Simulation summary

crystal, symmetry, system, method, result
TiMoNi2Al4, "Pmm2, orthorhombic", "v(Mo)^× center, 32-atom cell", DFT-r2SCAN, D(E) averaged from about 0.4 eV below to about 0.4 eV above E_F 0.572 states/eV per atom; spin polarization near the Fermi level 10.93 %; total magnetization of the cell 2.875 μ_B; highest spin magnetic moment among all atomic sites 0.359 μ_B
Hf3FePt12, "P4/mmm, tetragonal", "v(Pt)^× center (site 5 of 5), 32-atom cell", r2SCAN+rVV10, D(E) averaged from about 0.4 eV below to about 0.4 eV above E_F 0.370 states/eV per atom; spin polarization near the Fermi level -16.48 %; total magnetization of the cell 9.739 μ_B; highest spin magnetic moment among all atomic sites 3.696 μ_B
YAg5, "F-43m, cubic", "Pt(Ag) center (6-fold site), 1 in 20", DFT (LDA), D(E) averaged from about 0.4 eV below to about 0.4 eV above E_F 0.476 states/eV per atom
VW2CN2, "P-6m2, hexagonal", -, DFT-HSE06, D(E) averaged from about 0.4 eV below to about 0.4 eV above E_F 0.294 states/eV per atom